DFT results

We ran r2SCAN on MnCoAl2 (I4/mmm) and found that its shear elastic modulus is 84 GPa and its Young's modulus is 209 GPa.